1. (11-20)-oriented layered hexagonal AlN surface (P63/mmc), 8.3-Å-thick slab: r2SCAN+D3(BJ) valence band maximum below the vacuum level 4.9 eV [measured: AlN (P63mc): ionisation energy 9.5 eV (air-exposed epitaxial film, unchanged after sputter and anneal, synchrotron ARUPS)]
2. (110)-oriented orthorhombic Al2Cu surface (Immm), 11.3-Å-thick slab: DFT-LDA density of states within about 0.2 eV of the Fermi energy 0.362 states/eV per atom
3. (11-20)-oriented hexagonal SrGaAl surface (P-6m2), 10.9-Å-thick slab: DFT (PBEsol) work function 3.7 eV
4. In5NP3As (Imm2), (010) surface, 8.2 Å film: r2SCAN meta-GGA electron affinity (EA) 4.5 eV